{"formula": "amorphous multicomponent oxide with In, Ga and Zn cations in a mole ratio of 1:4:1", "case": "Ga atom (bonded to 5 O at 1.86 to 2.03 Å), non-defective cell, melt-quench realization 3", "xc": "r²SCAN", "remark": "such values missed their lab check; a learned potential made the glass; the sign means little, as η is near 1", "NQCC C_Q for Ga-71 [MHz]": -8.9, "quadrupolar asymmetry parameter η_Q": 0.92}
{"formula": "amorphous gallium-zinc oxide (5:1 Ga:Zn)", "case": "Ga atom (bonded to 4 O; to 5 O without the defect; 3.04 Å from the defect) at interstitial H (charge +1; as a hydroxyl; nearest metals Ga at 2.4 Å, Ga at 2.5 Å, Ga at 2.9 Å, Ga at 3.0 Å and Ga at 3.0 Å)", "xc": "r²SCAN", "remark": "such values missed their lab check; a learned potential made the glass", "NQCC C_Q for Ga-71 [MHz]": -23.6, "quadrupolar asymmetry parameter η_Q": 0.57}
{"formula": "amorphous indium-gallium oxide (1:5 In:Ga)", "case": "Ga atom (bonded to 4 O; to 5 O without the defect; 3.43 Å from the defect) at an O vacancy (charge +2; the missing O was bonded to 1 In and 2 Ga; nearest metals Ga at 2.4 Å, Ga at 2.6 Å, In at 2.6 Å, In at 3.0 Å and Ga at 3.1 Å)", "xc": "HSE06 on r2SCAN geometries", "remark": "such values missed their lab check; a learned potential made the glass; includes a lasting rearrangement of the glass", "NQCC C_Q for Ga-71 [MHz]": -9.7}
{"formula": "amorphous gallium-zinc oxide (2:1 Ga:Zn)", "case": "Ga atom (bonded to 4 O; 3.89 Å from the defect) at interstitial H (charge +1; as a hydroxyl; nearest metals Ga at 2.2 Å, Ga at 2.4 Å, Ga at 2.6 Å, Ga at 3.1 Å and Zn at 3.3 Å)", "xc": "HSE06 on r2SCAN geometries", "remark": "such values missed their lab check; a learned potential made the glass", "NQCC C_Q for Ga-71 [MHz]": 21.4}
{"formula": "amorphous Ga2O3", "case": "Ga atom (bonded to 4 O at 1.81 to 1.87 Å), defect-free, quenched sample 8", "xc": "HSE06 on r2SCAN geometries", "remark": "such values missed their lab check; a learned potential made the glass", "NQCC C_Q for Ga-71 [MHz]": 16.3}